crystal; space group; method; result
cubic Ba₄ScNb₃O₁₂; Im-3m; r2SCAN meta-GGA; "reflectivity (450 nm) 11 %; reflectivity (550 nm) 7 %; reflectivity (633 nm) 3 %; reflectivity (650 nm) 2 %"
C4H12AgCsN2O8S4; C2/c; HSE06 hybrid DFT; calculated electronic band gap 5.92 eV